{"formula": "Cd₂SnSiO₆", "sg": "R3", "case": "Al at the Sn position (Al_Sn), 1/4 substitution", "xc": "DFT-LDA", "M_tot per cell [μB]": 1, "maximum local spin moment [μB]": 0.084}
{"formula": "WMo₄Si₃ (101)", "sg": "I4/mcm", "case": "6.6 Å thick film", "xc": "PET-OMat-S (machine-learned potential)", "surface formation energy [J/m²]": 2.3}